Hf2Te in C2/m
functional: r2SCAN meta-GGA
crystal density: 11.15 g/cm3
formation energy ΔEcp relative to the most competing phases: 18 meV/atom
E_coh: 5.56 eV/atom
DOS(EF): 0.59 per eV per atom

Bi3SbO7 in #2
functional: r2SCAN meta-GGA
ion-clamped dielectric constant (r²SCAN): 5.29